DFT results

r²SCAN gives Ca3MgSn12 (space group P4/mmm) a g(E_F) of 0.33 per eV per atom.